RPBE gives a Si-for-As substitution (SiAs) in ZnSnPAs (Pmm2) (25% Si) (remark: doubtful) a net spin moment of the cell of 0.157 μB and a largest spin moment on one atom of 0.022 μB. DFT (LDA) predicts that a W-for-In substitution (WIn) (site 3 of 3) in In3GaO6 (R3) (1 in 12) (remark: doubtful: the moment doesn't fit the electron count, so bands are partly filled on this k-mesh) has a net spin moment of the cell of 1.88 μB and a largest spin moment on one atom of 1.403 μB. DFT-PBE gives Te substituting for Br in Na3OBr (Pm-3m) (1 in 8) a net spin moment of the cell of 0.998 μB and a largest spin moment on one atom of 0.138 μB. PBEsol+D3(BJ) gives a N-for-O substitution (NO) (4-fold site) in Na2Zn2O3 (P43212) (1 in 12) a net spin moment of the cell of 1 μB.